Relaxed structures from a DFT study of these cases:
- W on Zn's site with added H near the interface of amorphous Al2O3 on amorphous InGaZn4O7
- W on Zn's site near the interface of amorphous Al2O3 on amorphous InGaZn4O7

They can include metastable forms and reference structures, such as a clean host or a free molecule. Learned potentials proposed many of the starting structures, and made any amorphous part.

A periodic cell (Al52Ga11HIn11O155WZn43, charge +3), relaxed in r2SCAN:
274
Lattice="11 0 0 0 11 0 0 0 25.5228" pbc="T T T"
Al 3.622 1.373 0.013
Zn 3.548 4.399 0.025
Zn 0.555 1.355 0.16
O 5.514 3.929 0.17
O 8.552 7.736 0.185
Al 10.678 4.58 0.352
Zn 2.237 6.991 0.415
Zn 10.505 7.889 0.42
Zn 5.096 8.658 0.39
Ga 6.646 0.493 0.516
O 6.997 9.721 0.597
In 7.548 5.81 0.658
O 3.216 8.864 0.794
Zn 8.614 2.328 1.392
O 2.984 5.586 1.434
O 6.017 7.196 1.433
O 3.899 1.911 1.686
O 10.418 1.563 1.799
O 6.863 1.376 2.118
O 7.749 3.993 2.054
O 0.893 7.583 2.085
In 7.738 8.439 2.131
In 5.696 3.193 2.238
O 10.838 4.457 2.154
Zn 4.461 6.508 2.35
Zn 1.355 5.672 2.576
O 8.726 6.609 2.607
Zn 2.368 8.879 2.61
Zn 10.655 10.883 2.71
Ga 3.04 0.952 3.018
O 9.533 9.34 2.977
O 1.65 10.679 2.965
Zn 0.329 2.753 3.151
O 4.88 4.867 3.294
Zn 10.467 7.63 3.459
In 8.954 4.789 3.618
O 3.797 7.888 3.608
O 6.958 9.582 3.67
Zn 6.317 0.604 3.82
O 4.39 10.965 3.785
O 2.128 2.366 3.902
O 5.426 2.49 4.383
O 1.951 5.422 4.449
Zn 5.234 8.986 4.379
In 3.466 3.831 4.611
Ga 8.66 9.993 4.624
O 10.203 3.336 4.723
O 10.297 0.156 4.766
Zn 5.766 5.752 4.772
O 0.964 8.37 4.794
Zn 2.626 7.246 5.046
Zn 1.091 10.319 4.953
O 9.96 6.324 5.064
O 7.67 0.441 5.342
O 7.572 4.983 5.257
O 6.387 7.379 5.512
Zn 4.289 0.562 5.647
Zn 9.384 1.595 5.818
In 0.377 4.816 5.753
Ga 8.153 6.835 5.872
O 8.912 8.664 5.911
O 2.406 0.205 6.104
In 6.426 3.254 6.146
O 4.66 4.683 6.068
O 5.007 9.744 6.188
In 10.811 7.954 6.514
Zn 1.386 1.704 6.558
O 1.825 3.565 6.716
O 3.278 7.652 6.822
Zn 6.61 10.779 6.854
O 5.383 1.461 7.034
O 8.189 2.464 7.129
Zn 5.302 8.052 7.095
Zn 2.883 9.591 7.272
O 10.737 1.46 7.51
O 0.563 6.152 7.456
O 0.897 9.263 7.641
O 8.667 6.758 7.725
Zn 4.656 5.131 7.939
O 6.197 3.993 8.241
Zn 2.286 6.847 8.235
Zn 0.026 10.769 8.394
Zn 4.182 1.214 8.524
Zn 9.711 2.824 8.455
O 5.65 6.771 8.488
O 6.785 9.735 8.457
Ga 1.955 3.796 8.559
Zn 6.96 2.244 8.675
Zn 7.289 5.557 8.721
O 3.842 10.324 8.841
Zn 10.25 5.702 8.893
In 8.265 8.421 8.971
O 3.103 5.132 9.119
O 2.744 2.27 9.2
O 8.806 4.439 9.279
O 0.394 3.947 9.509
O 9.496 10.019 9.579
O 5.678 1.404 9.921
O 2.419 7.621 9.978
Zn 5.692 10.297 10.013
O 8.639 1.958 10.073
O 1.09 10.834 10.089
Zn 5.557 7.427 10.28
O 10.407 7.004 10.357
O 7.547 7.144 10.496
In 2.837 9.596 10.522
Ga 8.531 0.232 10.675
In 1.826 1.58 10.889
Ga 8.452 3.643 10.936
Zn 3.511 5.26 11.051
Ga 1.064 7.166 11.084
Zn 10.803 9.778 11.104
O 4.75 8.962 11.187
Ga 5.468 2.476 11.357
O 6.708 3.848 11.423
O 7.103 10.441 11.408
Zn 0.298 4.345 11.452
O 3.203 0.307 11.781
O 4.945 6.306 11.789
Zn 8.989 6.86 11.766
O 9.466 4.855 11.936
O 4.088 3.569 12.076
O 1.718 5.665 12.064
O 0.928 8.656 12.122
O 0.51 2.518 12.17
O 9.661 10.956 12.167
Zn 6.4 5.401 12.553
Zn 4.816 8.003 12.892
Ga 10.109 1.508 13.006
Zn 7.701 9.562 12.976
O 5.409 1.596 13.13
O 8.518 2.442 13.085
Al 3.939 0.52 13.312
O 8.94 8.05 13.447
Zn 9.094 4.391 13.803
Al 2.084 6.056 13.835
Zn 10.869 8.409 13.796
O 3.194 7.464 13.918
O 3.075 1.88 14.046
W 4.369 3.322 14.025
O 7.657 5.694 14.053
O 6.358 8.453 14.09
Ga 7.194 1.782 14.234
Zn 1.262 2.708 14.217
O 4.169 10.065 14.272
O 2.658 4.404 14.383
O 0.033 1.169 14.491
O 6.282 3.405 14.509
O 10.711 3.937 14.549
O 5.022 5.255 14.501
O 0.615 6.732 14.522
H 4.467 6.048 14.593
O 7.168 10.865 14.579
O 1.178 9.623 14.707
Al 7.706 7.4 14.898
Al 2.806 8.95 14.877
Al 5.723 9.87 15.257
Al 6.645 4.993 15.467
Al 0.257 10.858 15.584
O 7.997 1.782 15.948
O 9.607 10.151 15.945
O 4.223 3.179 16.046
O 6.491 6.633 16.099
Al 8.088 0.049 16.191
Al 10.78 3.848 16.265
O 2.389 6.012 16.32
Al 0.687 6.673 16.279
O 8.954 7.428 16.28
O 1.423 3.118 16.372
Al 2.788 4.215 16.371
O 5.331 0.283 16.542
O 3.207 8.764 16.533
O 7.891 4.416 16.631
O 6.514 9.098 16.658
O 10.584 5.481 16.917
O 0.849 0.394 17.076
O 0.465 8.246 17.087
Al 9.763 8.786 17.091
Al 4.8 1.873 17.155
O 9.959 2.855 17.359
Al 8.09 2.732 17.492
Al 8.836 5.717 17.52
Al 1.5 1.858 17.678
Al 6.336 7.506 17.707
Al 3.358 6.257 17.844
Al 2.044 8.87 17.824
O 7.704 10.995 17.905
O 3.248 1.548 17.973
O 6.185 2.645 18.038
Al 6.036 10.321 18.018
O 3.125 4.522 18.115
O 5.006 6.44 18.365
O 7.692 6.658 18.543
O 2.396 7.363 18.693
O 9.536 9.467 18.703
O 5.706 8.826 18.955
O 2.291 10.147 18.961
O 8.715 1.993 19.137
O 1.088 2.867 19.072
O 9.176 4.674 19.058
Al 10.173 3.135 19.194
Al 8.939 0.209 19.296
O 5.176 0.309 19.347
Al 3.392 0.478 19.391
Al 5.832 3.099 19.717
Al 2.524 4.068 19.771
O 1.119 5.367 20.045
O 6.494 4.703 20.078
Al 8.158 5.679 20.131
Al 5.237 5.926 20.081
Al 10.003 8.587 20.131
O 4.022 2.98 20.18
O 0.721 8.496 20.235
O 10.682 0.335 20.296
Al 1.918 7.069 20.388
O 9.308 7.067 20.451
Al 1.2 10.226 20.506
O 3.615 5.53 20.616
Al 4.973 8.657 20.568
O 7.803 10.771 20.61
Al 6.186 0.356 20.942
O 2.462 0.503 20.892
O 10.447 3.129 21.013
O 3.275 8.343 21.016
O 5.86 7.198 21.145
O 6.073 2.101 21.169
Al 0.488 4.494 21.427
O 5.286 9.999 21.636
Al 10.738 1.511 21.709
O 9.566 9.226 21.72
Al 4.45 2.582 21.901
O 2.125 3.846 21.918
O 8.391 5.58 22.012
O 1.825 6.65 22.154
Al 9.042 7.316 22.207
Al 8.435 10.495 22.292
O 0.956 10.138 22.436
Al 3.289 5.342 22.485
O 9.242 1.151 22.565
Al 2.364 0.369 22.672
O 4.041 1.136 22.81
O 4.724 4.086 22.816
Al 2.987 8.073 22.787
O 1.078 1.691 22.945
O 6.835 0.328 22.987
O 10.771 4.869 23.003
O 7.638 7.976 22.994
O 4.229 6.822 23.136
Al 5.987 7.241 23.071
Al 8.938 4.611 23.349
O 10.443 7.513 23.312
O 7.54 3.408 23.402
Al 10.623 9.335 23.421
Al 5.072 10.548 23.401
O 3.277 9.84 23.505
Al 7.885 1.691 23.553
Al 1.644 3.304 23.74
Al 0.824 6.369 23.689
Al 6.04 4.25 24.009
O 8.967 9.965 23.96
O 2.282 5.082 24.05
O 5.758 8.87 24.097
O 6.557 5.905 24.191
O 1.953 7.86 24.253
Al 7.702 8.885 24.574
O 3.045 2.754 24.699
Al 2.127 9.575 25.021
O 5.047 0.402 25.112
O 0.421 3.188 25.108
O 9.067 4.732 25.139
O 0.306 9.532 25.137
O 7.992 1.49 25.275
O 2.175 0.349 25.42
O 0.356 6.141 25.451

A periodic cell (Al52Ga11HIn11O155WZn43, charge +3), relaxed in r2SCAN:
274
Lattice="11 0 0 0 11 0 0 0 25.5228" pbc="T T T"
O 2.19 0.325 0.034
Al 3.629 1.357 0.076
Zn 3.578 4.393 0.062
Zn 0.556 1.317 0.219
O 5.544 3.918 0.176
O 8.561 7.728 0.188
Al 10.695 4.565 0.376
Zn 2.243 6.974 0.422
Zn 10.52 7.895 0.419
Zn 5.101 8.649 0.406
Ga 6.661 0.498 0.524
O 7.012 9.727 0.6
In 7.553 5.796 0.655
O 3.226 8.843 0.823
Zn 8.627 2.328 1.413
O 6.034 7.183 1.44
O 2.99 5.58 1.462
O 3.932 1.908 1.733
O 10.42 1.565 1.844
O 6.876 1.384 2.127
O 7.769 4.004 2.079
O 0.895 7.588 2.057
In 7.75 8.437 2.132
O 10.85 4.466 2.174
In 5.71 3.2 2.26
Zn 4.465 6.518 2.361
Zn 1.357 5.692 2.606
O 8.768 6.634 2.641
Zn 2.353 8.88 2.656
Zn 10.7 10.895 2.785
O 9.528 9.37 2.958
Ga 3.03 0.942 3.051
O 1.656 10.669 3.053
Zn 0.341 2.767 3.172
O 4.9 4.88 3.311
Zn 10.464 7.652 3.448
In 8.974 4.81 3.65
O 3.797 7.875 3.634
O 6.939 9.564 3.663
Zn 6.311 0.586 3.81
O 4.403 10.966 3.789
O 2.142 2.394 3.888
O 5.409 2.497 4.403
Zn 5.22 8.989 4.415
O 1.955 5.415 4.474
In 3.473 3.838 4.607
Ga 8.64 9.999 4.605
O 10.221 3.347 4.742
O 0.949 8.316 4.744
O 10.272 0.154 4.791
Zn 5.724 5.811 4.803
O 9.975 6.269 5.112
Zn 2.626 7.25 5.082
O 7.546 5.038 5.245
Zn 1.028 10.266 5.156
O 7.633 0.424 5.346
Zn 4.299 0.618 5.639
O 6.348 7.411 5.587
Zn 9.376 1.593 5.811
In 0.409 4.796 5.801
O 8.917 8.638 5.825
Ga 8.126 6.859 5.885
O 2.446 0.277 6.122
In 6.406 3.304 6.132
O 4.632 4.708 6.08
O 4.948 9.771 6.196
In 10.788 7.888 6.488
Zn 1.382 1.693 6.668
O 1.838 3.557 6.781
O 3.248 7.673 6.861
Zn 6.548 10.808 6.855
O 8.169 2.509 7.042
O 5.333 1.496 7.081
Zn 5.298 8.13 7.193
O 0.807 9.475 7.27
Zn 2.882 9.62 7.3
O 10.69 1.5 7.52
O 0.61 6.173 7.481
O 8.711 6.872 7.722
Zn 4.665 5.125 7.968
O 6.239 4.043 8.216
Zn 2.373 6.748 8.277
Zn 9.663 2.907 8.386
O 6.686 9.675 8.408
Zn 10.956 10.766 8.383
O 5.599 6.781 8.541
Zn 4.073 1.162 8.566
Zn 6.923 2.25 8.596
Ga 1.975 3.692 8.646
Zn 7.295 5.65 8.739
O 3.868 10.255 8.886
Zn 10.316 5.766 8.953
In 8.273 8.527 8.967
O 8.835 4.549 9.204
O 3.15 5.008 9.193
O 2.54 2.078 9.281
O 0.376 3.965 9.479
O 9.459 10.119 9.563
O 5.637 1.404 9.836
O 8.514 2.084 9.923
O 2.569 7.531 10.001
O 1.1 10.571 9.959
Zn 5.788 10.346 10.06
Zn 5.569 7.463 10.333
O 10.54 7.053 10.406
O 7.576 7.182 10.421
In 2.879 9.559 10.603
Ga 8.717 0.462 10.748
In 1.428 1.342 10.949
Ga 8.494 3.727 10.861
Zn 3.57 5.282 11.139
Ga 5.582 2.51 11.234
Ga 1.196 7.192 11.151
Zn 10.72 9.742 11.194
O 6.749 3.933 11.338
O 4.849 9.041 11.298
Zn 0.458 4.383 11.389
O 7.273 10.6 11.377
O 10.28 0.724 11.71
Zn 9.013 7.079 11.724
O 2.964 0.263 11.928
O 9.615 4.763 11.86
O 5.026 6.319 11.862
O 4.199 3.521 12.057
O 1.808 5.685 12.14
O 1.258 8.769 12.064
O 0.864 2.757 12.338
Zn 6.595 5.463 12.561
O 9.438 8.856 12.596
O 5.396 1.484 12.836
O 8.324 2.201 13.009
Zn 4.799 7.954 12.95
Zn 7.692 9.669 12.97
Ga 10.144 2.017 13.184
Al 3.961 0.407 13.298
O 8.066 6.329 13.541
Zn 0.051 8.645 13.645
Zn 9.648 5.233 13.757
W 4.593 3.171 13.901
Al 1.983 6.002 13.98
O 3.166 7.39 14.015
O 0.197 6.7 14.114
O 6.441 8.48 14.083
Zn 1.573 2.571 14.209
O 5.824 4.545 14.221
O 0.23 1.114 14.34
Ga 7.032 1.858 14.287
O 2.959 4.322 14.318
O 3.4 1.726 14.365
O 10.47 3.669 14.419
O 4.2 9.965 14.355
O 7.181 10.86 14.626
Al 7.614 7.37 14.943
O 1.278 9.569 14.874
Al 2.874 8.844 15.003
H 4.155 6.421 15.261
Al 5.792 9.866 15.289
Al 0.353 10.933 15.569
O 1.686 5.85 15.824
O 9.126 7.755 15.829
O 7.978 1.853 15.947
Al 0.1 6.747 15.948
O 4.265 5.822 16.028
O 9.704 10.335 15.971
Al 8.165 0.147 16.138
O 4.637 3.364 16.121
Al 10.776 3.797 16.128
Al 5.967 4.864 16.069
O 6.679 6.504 16.131
O 1.507 3.183 16.222
Al 2.867 4.434 16.185
O 5.34 0.206 16.578
O 10.126 5.425 16.575
O 3.184 8.315 16.65
O 6.451 8.98 16.685
O 7.463 4.246 16.903
O 0.897 0.521 17.048
Al 9.75 8.902 17.025
Al 4.886 1.851 17.118
O 0.362 8.148 17.065
O 9.92 2.942 17.325
Al 1.615 1.963 17.561
Al 8.026 2.609 17.574
Al 8.659 5.362 17.606
Al 3.545 6.536 17.585
Al 6.445 7.498 17.785
O 7.735 10.96 17.84
O 3.316 1.565 17.909
O 3.062 4.774 17.918
Al 1.899 8.65 17.906
Al 6.073 10.279 18.041
O 6.201 2.443 18.188
O 5.111 6.461 18.418
O 7.836 6.64 18.497
O 2.429 7.209 18.71
O 9.515 9.425 18.692
O 2.261 10.07 18.837
O 1.146 2.95 18.933
O 5.859 8.8 19.038
O 8.807 1.911 19.115
O 9.181 4.578 19.146
Al 10.241 3.075 19.161
Al 8.956 0.144 19.301
Al 3.366 0.389 19.274
O 5.13 0.197 19.357
Al 2.536 4.197 19.522
Al 5.785 3.112 19.758
O 3.978 3.119 20.087
O 6.506 4.712 20.078
O 1.147 5.292 20.096
Al 5.229 5.929 20.126
O 0.749 8.431 20.125
Al 10.018 8.52 20.104
Al 8.197 5.635 20.204
O 10.69 0.265 20.272
Al 2.016 6.968 20.406
Al 1.206 10.166 20.444
O 9.315 7.022 20.483
O 3.589 5.585 20.634
Al 5.015 8.655 20.605
O 7.765 10.782 20.596
O 2.462 0.454 20.799
Al 6.134 0.366 20.952
O 10.572 3.021 20.969
O 3.293 8.345 21.018
O 5.931 2.098 21.179
O 5.874 7.182 21.191
Al 0.603 4.355 21.464
Al 10.764 1.419 21.71
O 9.562 9.198 21.683
O 5.289 9.991 21.681
Al 4.25 2.648 21.863
O 2.234 3.747 22.05
O 8.409 5.552 22.056
O 1.841 6.631 22.179
Al 9.046 7.3 22.228
Al 8.418 10.469 22.269
O 0.972 10.08 22.363
O 9.245 1.121 22.543
Al 3.309 5.338 22.542
Al 2.372 0.326 22.604
O 3.986 1.148 22.772
O 4.738 4.103 22.809
Al 2.984 8.079 22.801
O 6.838 0.331 22.993
O 1.088 1.618 22.967
O 10.814 4.794 22.997
O 7.642 7.963 23.01
Al 5.989 7.236 23.106
O 4.229 6.836 23.166
O 10.458 7.493 23.305
O 7.568 3.382 23.403
Al 8.979 4.569 23.37
Al 10.637 9.319 23.398
Al 5.069 10.567 23.421
O 3.263 9.856 23.525
Al 7.909 1.665 23.563
Al 0.836 6.345 23.701
Al 1.669 3.259 23.806
O 8.976 9.947 23.933
Al 6.057 4.223 24
O 2.297 5.082 24.106
O 5.763 8.872 24.117
O 6.558 5.886 24.203
O 1.954 7.862 24.269
Al 7.711 8.886 24.583
O 3.069 2.736 24.753
O 5.057 0.419 25.114
O 0.43 3.154 25.146
O 0.313 9.55 25.106
Al 2.137 9.575 25.06
O 9.084 4.707 25.155
O 8.024 1.477 25.288
O 0.347 6.128 25.45

A periodic cell (Al52Ga11HIn11O155WZn43, charge +2, net moment 1 μB), relaxed in r2SCAN:
274
Lattice="11 0 0 0 11 0 0 0 25.5228" pbc="T T T"
Al 3.636 1.373 0.011
Zn 3.556 4.399 0.035
Zn 0.567 1.358 0.177
O 5.519 3.925 0.173
O 8.565 7.745 0.184
Al 10.688 4.581 0.353
Zn 2.242 7 0.428
Zn 10.515 7.893 0.438
Zn 5.102 8.657 0.396
Ga 6.654 0.496 0.522
O 7.008 9.725 0.6
In 7.564 5.813 0.674
O 3.221 8.871 0.799
Zn 8.622 2.324 1.406
O 2.991 5.59 1.438
O 6.019 7.2 1.433
O 3.925 1.902 1.679
O 10.424 1.558 1.802
O 6.873 1.374 2.124
O 7.749 3.986 2.058
O 10.845 4.458 2.148
O 0.895 7.589 2.09
In 7.748 8.441 2.138
In 5.697 3.189 2.255
Zn 4.471 6.504 2.363
Zn 1.357 5.671 2.581
O 8.712 6.594 2.579
Zn 2.376 8.887 2.625
Zn 10.671 10.887 2.733
Ga 3.054 0.956 3.02
O 9.545 9.337 2.984
O 1.662 10.685 2.976
Zn 0.329 2.759 3.16
O 4.883 4.862 3.308
Zn 10.486 7.642 3.486
In 8.947 4.794 3.626
O 3.804 7.89 3.61
O 6.971 9.583 3.677
Zn 6.336 0.598 3.827
O 4.406 10.96 3.772
O 2.145 2.391 3.851
O 5.43 2.475 4.4
Zn 5.243 8.985 4.391
O 1.944 5.439 4.452
In 3.447 3.838 4.633
Ga 8.674 9.999 4.635
O 10.194 3.342 4.717
O 10.304 0.162 4.774
Zn 5.766 5.755 4.793
O 0.974 8.393 4.806
O 9.95 6.34 5.045
Zn 1.104 10.351 4.995
Zn 2.629 7.254 5.052
O 7.572 4.985 5.27
O 7.682 0.442 5.353
O 6.394 7.388 5.519
Zn 4.331 0.597 5.632
Zn 9.405 1.602 5.846
In 0.361 4.831 5.756
Ga 8.162 6.845 5.89
O 8.924 8.671 5.92
O 2.451 0.254 6.094
O 4.663 4.677 6.072
In 6.44 3.252 6.16
O 5.015 9.758 6.189
In 10.827 8.002 6.541
Zn 1.429 1.696 6.698
O 1.826 3.584 6.69
O 3.291 7.669 6.818
Zn 6.632 10.77 6.872
O 5.419 1.455 7.05
O 8.194 2.466 7.149
Zn 5.332 8.075 7.122
Zn 2.918 9.612 7.247
O 0.55 6.187 7.448
O 10.73 1.482 7.54
O 0.915 9.375 7.595
O 8.658 6.758 7.74
Zn 4.645 5.117 7.942
O 6.188 3.987 8.247
Zn 2.3 6.842 8.217
O 6.796 9.678 8.445
Zn 4.189 1.22 8.518
Zn 9.699 2.843 8.49
Ga 1.928 3.812 8.54
O 5.627 6.751 8.483
Zn 0.071 10.826 8.489
Zn 6.951 2.249 8.702
Zn 7.271 5.563 8.746
O 3.867 10.323 8.83
Zn 10.214 5.704 8.884
In 8.313 8.418 9.036
O 2.656 2.216 9.08
O 3.081 5.135 9.104
O 8.767 4.435 9.326
O 0.365 3.995 9.478
O 9.528 10.045 9.614
O 5.659 1.389 9.933
O 2.327 7.677 9.925
Zn 5.683 10.254 10.001
O 8.602 1.956 10.096
O 1.132 10.952 10.18
O 10.337 7.026 10.339
Zn 5.532 7.351 10.294
O 7.518 7.129 10.499
In 2.83 9.612 10.498
Ga 8.518 0.229 10.695
In 2.038 1.698 10.99
Ga 8.389 3.633 10.984
Ga 1.004 7.188 11.049
Zn 3.469 5.148 11.055
O 4.731 8.902 11.159
Zn 10.852 9.894 11.177
Ga 5.402 2.451 11.373
O 6.627 3.829 11.433
Zn 0.262 4.339 11.435
O 7.103 10.374 11.382
O 3.323 0.262 11.751
O 3.792 3.311 11.832
O 4.878 6.235 11.79
Zn 8.941 6.834 11.783
O 9.437 4.851 11.947
O 1.668 5.686 12.027
O 0.895 8.65 12.131
O 0.517 2.522 12.151
O 9.613 10.969 12.215
Zn 6.262 5.29 12.672
Zn 4.806 7.975 12.872
Ga 10.113 1.541 12.997
Zn 7.698 9.551 12.986
O 5.418 1.589 13.13
O 8.508 2.461 13.066
Al 3.954 0.503 13.322
O 8.925 8.031 13.464
Zn 9.084 4.401 13.823
Al 2.067 6.068 13.785
Zn 10.853 8.398 13.803
O 3.179 7.47 13.903
O 3.028 1.81 14.022
W 4.327 3.324 13.992
O 7.642 5.673 14.076
O 6.347 8.433 14.094
Ga 7.189 1.804 14.243
Zn 1.275 2.695 14.211
O 2.639 4.426 14.345
O 4.178 10.047 14.282
O 0.017 1.172 14.488
O 10.704 3.922 14.544
O 5.034 5.285 14.489
O 0.614 6.728 14.525
O 6.282 3.377 14.607
H 4.487 6.083 14.581
O 7.171 10.862 14.582
O 1.177 9.618 14.71
Al 7.693 7.372 14.902
Al 2.807 8.947 14.874
Al 5.729 9.858 15.253
Al 6.628 4.957 15.5
Al 0.263 10.864 15.576
O 8.049 1.774 15.943
O 9.619 10.139 15.946
O 4.245 3.215 16.042
O 6.494 6.613 16.125
Al 8.105 0.046 16.18
Al 10.79 3.85 16.258
O 2.405 6.016 16.328
Al 0.706 6.668 16.277
O 8.95 7.419 16.294
O 1.437 3.134 16.366
Al 2.807 4.226 16.352
O 5.342 0.289 16.541
O 3.207 8.756 16.532
O 7.91 4.413 16.657
O 6.504 9.088 16.662
O 10.597 5.482 16.916
O 0.857 0.406 17.067
Al 4.812 1.895 17.125
O 0.472 8.235 17.095
Al 9.771 8.778 17.09
O 9.985 2.859 17.367
Al 8.112 2.727 17.483
Al 8.848 5.72 17.523
Al 1.517 1.869 17.663
Al 6.346 7.502 17.715
Al 3.371 6.256 17.846
Al 2.05 8.864 17.824
O 7.715 10.985 17.898
O 3.265 1.553 17.963
O 6.201 2.635 18.038
Al 6.041 10.322 18.011
O 3.137 4.522 18.114
O 5.014 6.444 18.382
O 7.704 6.656 18.559
O 2.411 7.363 18.7
O 9.55 9.464 18.704
O 5.724 8.828 18.963
O 2.296 10.149 18.955
O 8.732 1.988 19.133
O 1.109 2.864 19.074
O 9.201 4.679 19.071
Al 10.19 3.136 19.192
Al 8.947 0.205 19.288
O 5.183 0.301 19.352
Al 3.401 0.481 19.378
Al 5.844 3.094 19.71
Al 2.536 4.065 19.762
O 1.134 5.366 20.049
O 6.505 4.697 20.082
Al 8.172 5.678 20.134
Al 5.249 5.921 20.09
Al 10.017 8.587 20.134
O 4.034 2.981 20.18
O 0.735 8.496 20.24
O 10.695 0.332 20.298
Al 1.933 7.067 20.392
O 9.325 7.066 20.458
Al 1.214 10.226 20.503
O 3.627 5.528 20.624
Al 4.988 8.655 20.571
O 7.815 10.773 20.61
Al 6.194 0.352 20.936
O 2.479 0.498 20.889
O 10.464 3.126 21.012
O 3.29 8.342 21.021
O 6.085 2.098 21.165
O 5.872 7.195 21.153
Al 0.5 4.493 21.429
O 5.303 9.994 21.642
Al 10.75 1.508 21.708
O 9.576 9.228 21.721
Al 4.465 2.583 21.899
O 2.135 3.846 21.926
O 8.396 5.583 22.016
O 1.837 6.651 22.158
Al 9.053 7.318 22.21
Al 8.447 10.499 22.291
O 0.968 10.137 22.437
Al 3.3 5.339 22.49
O 9.253 1.155 22.566
Al 2.377 0.368 22.669
O 4.053 1.136 22.808
O 4.737 4.085 22.819
Al 3 8.072 22.791
O 1.092 1.689 22.941
O 6.848 0.329 22.989
O 10.778 4.873 23.001
O 7.649 7.979 22.998
O 4.24 6.82 23.142
Al 5.999 7.239 23.078
O 10.456 7.515 23.31
O 7.55 3.408 23.405
Al 8.945 4.615 23.353
Al 10.634 9.336 23.423
Al 5.087 10.547 23.403
O 3.289 9.841 23.506
Al 7.896 1.692 23.558
Al 1.656 3.302 23.741
Al 0.835 6.37 23.693
Al 6.05 4.25 24.018
O 8.979 9.969 23.96
O 2.291 5.082 24.054
O 5.767 8.869 24.102
O 6.57 5.905 24.198
O 1.967 7.86 24.258
Al 7.714 8.889 24.579
O 3.056 2.755 24.7
Al 2.137 9.577 25.023
O 5.059 0.401 25.108
O 0.43 3.187 25.105
O 9.077 4.734 25.14
O 0.318 9.532 25.137
O 8 1.492 25.28
O 2.185 0.352 25.416
O 0.364 6.144 25.452
